r²SCAN run on Y2TeSe [P4mm] finished: volume = 26.9 Å^3/atom
MACE-MPA-0 (machine-learned potential) run on GaCuSr2 [R3m] finished: volume = 33.8 Å^3/atom
HSE run on ThLaN2I [P2_1/m], P = 1 GPa finished: volume = 25.5 Å^3/atom
GGA-PBEsol run on CrGe2 [I4/mmm] finished: compression modulus = 162 GPa